Crystal  Space group  Case  Theory  Remark  Result
Ca2N  R-3m  -  LDA  -  density of states within about 0.2 eV of the Fermi level 0.305 states/eV per atom; mean Fermi velocity 4.518 10⁵ m/s
GeSi4C5  I-4m2  neutral Si-on-Ge antisite, 50-atom cell  PBE  -  mean outward shift of the defect site's first shell of neighbours -0.075 Å; largest shift of a host atom 0.075 Å
ScAgP2S6  P-31c  atomically thin sheet, thickness of 2 layers  PET-MAD-S 1.6+D3(BJ) (machine-learned potential)  -  cleavage energy 0.3 J/m2
MgCl2  P42/mnm  neutral Mg interstitial, under -1% of biaxial strain in the (001) plane, 24-atom cell, Mg-rich  r2SCAN  doubtful: it includes the strain energy of another functional's geometry  defect formation energy 3.2 eV
SnSSe  Imma  (110) slab, film thickness 8.0 Å  PBEsol  -  surface energy 0.3 J/m2
K3B2Ta2NbO12  Amm2  neutral O vacancy defect (VO) (site 4 of 7), 40-site supercell  PW91  -  net spin moment of the cell 1.932 μB; largest spin moment on one atom 0.616 μB
TiBi2AlO6  R-3  (11-20) surface, 11.1 Å film  LDA  -  ionization energy 5.0 eV
ZnSiN2  R3m  (11-20) slab, film thickness 9.3 Å  r2SCAN  -  theoretical band gap 1.5 eV
Ni-Fe compound NiFe  P-6m2  (11-20) slab, film thickness 8.6 Å  optB88-vdW  doubtful  density of states within about 0.2 eV of the Fermi level 0.942 states/eV per atom; spin polarisation near the Fermi level -68.04 %
Ba3Cd2As4 (barium cadmium arsenide)  C2/m  (010) slab, film thickness 7.0 Å  RPBE  -  work function 2.5 eV
Hg2ZnSeTe2  Imm2  -  Stillinger-Weber (force field)  -  bulk modulus 49 GPa
GeSSe  P2/m  atomically thin sheet, thickness of 5 layers  r2SCAN  doubtful: so small a gap may close between the k-points  theoretical band gap 0.1 eV